1. InGaZnO$_{4}$ with an amorphous structure, In atom (with a share of the trapped electrons; neighbours O at 2.13, 2.26, 2.32, 2.33 and 2.60 Å; nearest metal In at 2.93 Å; 2.01 Å from the defect) at an O vacancy holding one H (charge -1; as H on metal; the missing O was bonded to 2 In, 1 Ga and 1 Zn; nearest metals In at 1.6 Å, In at 2.0 Å, Zn at 2.2 Å, Ga at 3.3 Å and Ga at 3.4 Å): r2SCAN ΔSCF (remark: not checked against measurements; a learned potential made the glass; metals trap two of the electrons, and in HSE06 such forms are almost never as stable as charge +1; without the cell's charged background, about 0.2 eV higher per unit of positive charge) indium 3d core-level binding energy minus its mean value in the film without defects -0.58 eV